Task: estimate the DFT-r2SCAN result for a dilute Te solute in orthorhombic Co2 N1 (#58) (remark: it replaces Co; with a chemical potential of 0.0 eV for the replaced atom).
Answer: solution energy referenced to the solute's elemental chemical potential 4.37 eV

Q: What does DFT-r2SCAN give for a dilute P solute in L12 ScAl3 (remark: it replaces Al; with a chemical potential of -0.33 eV for the replaced atom)?
A: The solution energy referenced to the solute's elemental chemical potential is 0.06 eV.

Q: What does r2SCAN+rVV10 give for a dilute Al solute in NiAs-type ScTe (P63/mmc) (remark: it replaces Te; with a chemical potential of -2.6 eV for the replaced atom)?
A: The solution energy referenced to the solute's elemental chemical potential is -0.24 eV.

Task: estimate the DFT-r2SCAN result for a dilute Si solute in B2 CoAl (remark: it replaces Al; with a chemical potential of -1.07 eV for the replaced atom).
Answer: solution energy referenced to the solute's elemental chemical potential -1.01 eV

Task: estimate the DFT-r2SCAN result for a dilute Se solute in Y3Pd2Si3 (Cmcm) (remark: it replaces Si; with a chemical potential of -1.31 eV for the replaced atom).
Answer: solution energy referenced to the solute's elemental chemical potential -2.48 eV

Task: estimate the r2SCAN+rVV10 result for a dilute Al solute in tetragonal As3 In4 Se1 (#121) (remark: it replaces Se; with a chemical potential of -1.31 eV for the replaced atom).
Answer: solution energy referenced to the solute's elemental chemical potential -1.12 eV

Task: estimate the DFT-r2SCAN result for a dilute As solute in tetragonal Fe9 La1 Si4 (#140) (remark: it replaces Si; with a chemical potential of -0.76 eV for the replaced atom).
Answer: solution energy referenced to the solute's elemental chemical potential -0.56 eV

Q: What does DFT-r2SCAN give for a dilute Hf solute in orthorhombic Si2 Zr1 (#63) (remark: it replaces Zr; with a chemical potential of -1.97 eV for the replaced atom)?
A: The solution energy referenced to the solute's elemental chemical potential is -1.68 eV.

Task: estimate the DFT-r2SCAN result for a dilute Hf solute in W (remark: it replaces W).
Answer: solution energy referenced to the solute's elemental chemical potential -0.13 eV, dissolution enthalpy under solute-saturated conditions 0.37 eV, ΔV 3.5 Å³ per solute atom and strongest solute–vacancy binding energy among neighboring sites 0.14 eV

Q: What does DFT-r2SCAN give for a dilute Te solute in NiSi2 (Fm-3m) (remark: it replaces Si; with a chemical potential of -0.1 eV for the replaced atom)?
A: The solution energy referenced to the solute's elemental chemical potential is 2.83 eV.

Task: estimate the DFT-r2SCAN result for a dilute Nb solute in MnP-type PdGe (remark: it replaces Pd; with a chemical potential of -0.84 eV for the replaced atom).
Answer: solution energy referenced to the solute's elemental chemical potential 0.02 eV

Task: estimate the DFT-r2SCAN result for a dilute Sr solute in tetragonal Bi1 O2 Y2 (#139) (remark: it replaces Y; with a chemical potential of -2.72 eV for the replaced atom).
Answer: solution energy referenced to the solute's elemental chemical potential -1.29 eV

Task: estimate the DFT-r2SCAN result for a dilute Hf solute in tetragonal Ti1 W7 (#123) (remark: it replaces Ti; with a chemical potential of -0.36 eV for the replaced atom).
Answer: solution energy referenced to the solute's elemental chemical potential 0.26 eV

Task: estimate the DFT-r2SCAN result for a dilute hafnium-on-tantalum substitution (HfTa) in alpha-Ta2C (remark: with a chemical potential of -0.64 eV for the replaced atom).
Answer: solution energy referenced to the solute's elemental chemical potential -0.71 eV

Q: What does DFT-r2SCAN give for a dilute P solute in orthorhombic PdSi (remark: it replaces Si; with a chemical potential of 0.0 eV for the replaced atom)?
A: The solution energy referenced to the solute's elemental chemical potential is 0.55 eV.

Task: estimate the DFT-r2SCAN result for a dilute W solute in tetragonal As1 Nb1 (#109) (remark: it replaces Nb; with a chemical potential of -1.35 eV for the replaced atom).
Answer: solution energy referenced to the solute's elemental chemical potential 0.38 eV

Task: estimate the DFT-r2SCAN result for a dilute oxygen-on-nitrogen substitution (ON) in hexagonal Ga1 N2 Ti3 (#194) (remark: with a chemical potential of -3.37 eV for the replaced atom).
Answer: solution energy referenced to the solute's elemental chemical potential -4.71 eV

Q: What does DFT-r2SCAN give for a dilute boron-on-silicon substitution (BSi) in hexagonal Fe3 Si1 Zr2 (#194) (remark: with a chemical potential of -1.6 eV for the replaced atom)?
A: The solution energy referenced to the solute's elemental chemical potential is 0.45 eV.

Q: What does DFT-r2SCAN give for a dilute P solute in orthorhombic Ge1 Sc1 (#63) (remark: it replaces Ge; with a chemical potential of -0.61 eV for the replaced atom)?
A: The solution energy referenced to the solute's elemental chemical potential is -1.33 eV.

Task: estimate the DFT-r2SCAN result for a dilute Bi solute in monoclinic Hf2 N2 Ti1 (#12) (remark: it replaces Hf; with a chemical potential of -0.37 eV for the replaced atom).
Answer: solution energy referenced to the solute's elemental chemical potential 4.80 eV

Q: What does DFT-r2SCAN give for a dilute boron-on-silicon substitution (BSi) in orthorhombic La1 Mn1 Si2 (#63) (remark: with a chemical potential of -0.33 eV for the replaced atom)?
A: The solution energy referenced to the solute's elemental chemical potential is 0.50 eV.

Q: What does DFT-r2SCAN give for a dilute Pt solute in TiW (Fd-3m) (remark: it replaces W; with a chemical potential of -0.11 eV for the replaced atom)?
A: The solution energy referenced to the solute's elemental chemical potential is -1.86 eV.

Q: What does DFT-r2SCAN give for a dilute Cu solute in tetragonal N1 V8 (#136) (remark: it replaces V; with a chemical potential of -0.03 eV for the replaced atom)?
A: The solution energy referenced to the solute's elemental chemical potential is 0.62 eV.

Q: What does DFT-r2SCAN give for a dilute barium-on-titanium substitution (BaTi) in B27-TiB (remark: with a chemical potential of -0.19 eV for the replaced atom)?
A: The solution energy referenced to the solute's elemental chemical potential is 7.59 eV.

Q: What does DFT-r2SCAN give for a dilute Si solute in orthorhombic Rh1 Tb1 Zn1 (#62) (remark: it replaces Zn; with a chemical potential of -0.47 eV for the replaced atom)?
A: The solution energy referenced to the solute's elemental chemical potential is -1.15 eV.

Q: What does DFT-r2SCAN give for a dilute boron-on-silicon substitution (BSi) in tetragonal Si3 W5 (#140) (remark: with a chemical potential of -0.47 eV for the replaced atom)?
A: The solution energy referenced to the solute's elemental chemical potential is -0.22 eV.

Task: estimate the DFT-r2SCAN result for a dilute Ge solute in hexagonal Co1 Ga2 Zr6 (#189) (remark: it replaces Ga; with a chemical potential of -1.59 eV for the replaced atom).
Answer: solution energy referenced to the solute's elemental chemical potential -2.25 eV

Q: What does DFT-r2SCAN give for a dilute Ni solute in Al (remark: it replaces Al)?
A: The solution energy referenced to the solute's elemental chemical potential is -0.81 eV, the dissolution enthalpy under solute-saturated conditions is 0.84 eV and the ΔV is -9.1 Å³ per solute atom.

Task: estimate the DFT-r2SCAN result for a dilute Te solute in delta-Ni2Si (remark: it replaces Si; with a chemical potential of -1.27 eV for the replaced atom).
Answer: solution energy referenced to the solute's elemental chemical potential 1.77 eV

Task: estimate the DFT-r2SCAN result for a dilute P solute in Mn5Si3-type Zr5Si3 (#193) (remark: it replaces Si; with a chemical potential of -1.84 eV for the replaced atom).
Answer: solution energy referenced to the solute's elemental chemical potential -2.91 eV

Task: estimate the DFT-r2SCAN result for a dilute Cu solute in orthorhombic In1 Pt1 Sr1 (#62) (remark: it replaces Pt; with a chemical potential of -1.48 eV for the replaced atom).
Answer: solution energy referenced to the solute's elemental chemical potential 0.26 eV

Task: estimate the DFT-r2SCAN result for a dilute Ga solute in cubic C1 Hf2 (#227) (remark: it replaces C; with a chemical potential of -2.32 eV for the replaced atom).
Answer: solution energy referenced to the solute's elemental chemical potential 1.91 eV